Simulation summary

We ran HSE06 on Ga3BNAs3 [P1] and found that its density of states within about 0.4 eV of the Fermi level is 0.037 states/eV per atom.
We ran r2SCAN on neutral Cd on the Sn site in ordered CdSn0.5Ge0.5As2 [I-42m] (32-site supercell) and found that its density of states within about 0.4 eV of the Fermi level is 0.294 states/eV per atom.
We ran r2SCAN+SOC on PtHf6Ge2 [P31m] and found that its density of states within about 0.4 eV of the Fermi level is 0.787 states/eV per atom.
When neutral In on the Ir site in In2Ni4Ir2C [P4/mmm] (36-site supercell) is calculated with rev-vdW-DF2 (remark: doubtful: the average over energy may be far from the value at the Fermi level itself, and can even change the other way), the density of states within about 0.4 eV of the Fermi level is 0.490 states/eV per atom.
We ran r2SCAN+SOC on a neutral Ca vacancy (next to 7 Au, 4 Ca and 5 Si) in Au5Ca4Si3 [Cm] (36-site supercell) (remark: doubtful: the average over energy may be far from the value at the Fermi level itself, and can even change the other way) and found that its density of states within about 0.4 eV of the Fermi level is 0.341 states/eV per atom.
When Ga-site Hg in GaCu3Mg2 [P63/mmc] (1 out of 6) is calculated with PBEsol, the density of states within about 0.4 eV of the Fermi level is 0.293 states/eV per atom.
We ran r2SCAN+SOC on La2RuCo3 [P63/mmc] and found that its density of states within about 0.4 eV of the Fermi level is 1.217 states/eV per atom.
When S-site Br (site 2 of 4) in Sn3ZrS6Te2 [Cm] (1 out of 12) is calculated with PBEsol, the density of states within about 0.4 eV of the Fermi level is 0.235 states/eV per atom.
We ran HSE06+D3(BJ) on neutral H in an interstitial position in SnCdS2 [P4/mmm] (32-site supercell) and found that its density of states within about 0.4 eV of the Fermi level is 0.104 states/eV per atom.
When As-site Sn (next to 1 Al and 3 Ga) in AlGa5N3As3 [P31m] (1 out of 9) is calculated with r2SCAN, the density of states within about 0.4 eV of the Fermi level is 0.152 states/eV per atom.
We ran r2SCAN+SOC on a neutral Cu vacancy in CuAuCaGe2 [I-4m2] (25-site supercell) and found that its density of states within about 0.4 eV of the Fermi level is 0.339 states/eV per atom.
We ran BEEF-vdW on Pt substituting for Ir in D019 WIr3 [P63/mmc] (1 in 18) and found that its density of states within about 0.4 eV of the Fermi level is 0.618 states/eV per atom.
When Ti-site Zr (5-fold site) in Ti2Ge [P4/nmm] (1 out of 16) is calculated with HSE06, the density of states within about 0.4 eV of the Fermi level is 0.649 states/eV per atom.
We ran TM on neutral Te on the Sc site (site 2 of 2) in Sc3AsTe2 [C2/c] (36-site supercell) and found that its density of states within about 0.4 eV of the Fermi level is 0.477 states/eV per atom.
We ran r2SCAN+SOC on a neutral Zr vacancy in Zr2N [P-3m1] (27-site supercell) and found that its density of states within about 0.4 eV of the Fermi level is 0.705 states/eV per atom.
We ran PBEsol on BiSc4Te3 [Pmmm] and found that its density of states within about 0.4 eV of the Fermi level is 0.677 states/eV per atom.